First-principles data

| compound | method | remark | nearest surface N distance from adsorbate Mo [Å] | minimum Mo(ads)-Mo(surf) bond distance [Å] | nearest surface Mo distance from adsorbate C [Å] | nearest surface Mo distance from adsorbate O [Å] | intra-adsorbate Mo–C bond length [Å] | intra-adsorbate C–O bond length [Å] |
|---|---|---|---|---|---|---|---|---|
| Mo(NH3)(CO)2 adsorbed on Mo/N-terminated β-Mo2N(001) | rev-vdW-DF2 | the surface itself rearranges | 1.93 | 2.50 | 2.08 | 2.20 | 2.04 | 1.34 |